Calculated properties

Hf4S7Se in P3m1 was studied in PBEsol, where its m_e* equals 0.53 m_e.
Within vdW-DF-cx, Cr3O12W in Pm is found to have a m_e* of 1.76 m_e.